## In4GaAs3Sb2 in Cm
SevenNet-l3i5+D3(BJ) (machine-learned potential) results
bulk modulus: 49 GPa

## tetragonal ordered PbGe₀.₂Sn₀.₈ in I4̄m2, tetragonal, at 4 GPa
DFT (LDA) results
lowest optical phonon at the zone centre (negative if imaginary): 15.10 cm⁻¹

## tetragonal ZnMn₂Sc₃ in P4/mmm, tetragonal
DFT (LDA) results
magnetic moment: 0.52 μB per atom

## orthorhombic In₃Ni₃Rh₃Sc₂Y in Imm2, orthorhombic
DFT-HSE06 results
calculated band gap: 0.00 eV

## monoclinic BiPTe₂I₂ in Pm, monoclinic
r²SCAN+D3(BJ) results
lattice constant a: 6.910 Å
lattice constant b: 4.130 Å
lattice constant c: 7.418 Å
density: 5.879 g/cm³
mean distance to the nearest neighbour: 2.856 Å
mean distance from I to its 3 nearest neighbours: 3.212 Å

## orthorhombic Ga₃In₂AsP₄ in Imm2, orthorhombic
DFT-r2SCAN results
lowest optical phonon at the zone centre (negative if imaginary): 54.61 cm⁻¹
mean lattice thermal conductivity at 300 K: 26.13 W/(m K)
mean lattice thermal conductivity at 300 K with a single isotope of each element: 26.61 W/(m K)

## ZnHgS2 in P3m1
DFT-PBEsol results
remark: doubtful: the gap is so narrow that the bands may be inverted
electron effective mass: 0.06 electron masses

## Ba2MgF6 in P-3m1
SevenNet-0+D3(BJ) (machine-learned potential) results
volume: 14.7 Å³ per atom

## Li2MgHgF6 in R3
PET-MAD-S 1.6 (machine-learned potential) results
lowest optical phonon at the zone centre (negative if imaginary): 94.27 cm⁻¹

## CsLiGa2S4 in I-4
PBE0 results
calculated smallest direct gap: 3.855 eV

## LiLaS2 in I41/amd, on the lattice of LiYS2
DFT-HSE06 results
mean distance to the nearest neighbour: 2.705 Å
mean distance from the La site to its 6 nearest neighbours: 2.756 Å

## orthorhombic CaO₂ in Immm, orthorhombic, -2.25% biaxial strain in the (100) plane
DFT-r2SCAN results
calculated smallest direct gap: 3.032 eV

## tetragonal SnCu₆W in P4/mmm, tetragonal, on the lattice of WRh6Sn
DFT-PBEsol results
density of states within about 0.2 eV of the Fermi level: 0.679 states/eV per atom

## MgZn2O3 in Pmm2
DFT-PBEsol results
remark: without LO-TO splitting
highest zone-center phonon: 595 cm⁻¹

## tetragonal ZnLi₂SiS₄ in I4̄2m, tetragonal
vdW-DF2 results
calculated smallest direct gap: 2.585 eV

## trigonal ZrHfS₃Te in P3m1, trigonal
HSE06+D3(BJ) results
remark: without LO-TO splitting
highest zone-center phonon: 352 cm⁻¹

## monoclinic Bi₂EuLi₃S₆ in C2/m, monoclinic
DFT-PBEsol results
magnetic moment: 0.51 μB per atom

## tetragonal InPd₂Au in I4/mmm, tetragonal
PET-OMAD-S (machine-learned potential) results
remark: without LO-TO splitting
highest zone-center phonon: 184 cm⁻¹

## monoclinic W₄S₆TeSe in Cm, monoclinic
vdW-DF-cx results
hole mass (harmonic mean over directions): 0.884 m_e

## trigonal HfSSe in P3m1, trigonal, -3% biaxial strain in the (0001) plane
r²SCAN+D3(BJ) results
energy relative to the unstrained cell: 23.83 meV/atom
mean in-plane stress, positive in tension: -5.554 GPa

## hexagonal AlTi₄SiN₂ in P6̄m2, hexagonal
rev-vdW-DF2 results
density of states within about 0.2 eV of the Fermi level: 0.464 states/eV per atom

## monoclinic Ag₂CaSiSe₂S₂ in C2, monoclinic
DFT-HSE06 results
mean distance from Se to its nearest neighbour: 2.282 Å
mean distance from S to its nearest neighbour: 2.127 Å

## rhombohedral BiAlCdS in R3m, rhombohedral
DFT (LDA) results
bulk modulus: 53 GPa

## WTiS3Te in P3m1
DFT-r2SCAN results
calculated band gap: 0.00 eV